PBEsol+D3 gives CsSnH2Br (Cm) a volume per atom of 26.6 Å³/atom.